Simulation summary

InBPSb in R3m, rhombohedral by SevenNet-0 (machine-learned potential) (remark: doubtful: it relaxed to a cell whose proportions differ from the given one's by over 8%) => bulk modulus B 42 GPa
NbSrNO2 in P4mm, tetragonal, +1.5% shear strain between [100] and [001] by DFT-PBEsol => min. optical phonon freq. at Γ (imag. as negative) 129.9 1/cm, ε_∞ (isotropic average) 5.743, orientationally averaged refractive index in the long-wavelength limit 2.397
Ba2Nb2Se2OF2 in I4/mmm by DFT-r2SCAN => mass density 6.319 g/cc, mean nearest-neighbour (NN) spacing 2.494 Å, unit-cell edge length a 4.279 Å, average distance from the Nb site to its 2 nearest neighbors 2.140 Å
GaHfSc2C in P4/mmm, tetragonal by DFT-HSE06 => min. optical phonon freq. at Γ (imag. as negative) 121.5 1/cm
ordered Hf2In0.5Al0.5 in P-6m2, hexagonal by LAK => E_f -0.17 eV atom⁻¹
Sr3La3P3Te2Se in Cm by DFT-PBEsol => volume 30.2 Å3/atom
Ga3AlAg6Sr2 in P-6m2, hexagonal by SCAN+rVV10 (remark: doubtful) => average DOS within approximately ±0.4 eV of the Fermi level 0.408 states/eV per atom
InZnSrGe2 in Imm2, orthorhombic by optB88-vdW => volume 24.5 Å3/atom
AlZnCuCa in R3m, rhombohedral by PET-MAD-S 1.6 (machine-learned potential) => volume 20.0 Å3/atom
Nb2Ta3HfC3 in P3m1, trigonal by MS2 (remark: doubtful) => average DOS within approximately ±0.2 eV of the Fermi level 0.459 states/eV per atom
Nb2ScSi in P4/mmm, tetragonal by DFT-PBEsol => min. optical phonon freq. at Γ (imag. as negative) 139.5 1/cm
B2 GaCo by HISS => calculated band gap E_g 0.00 eV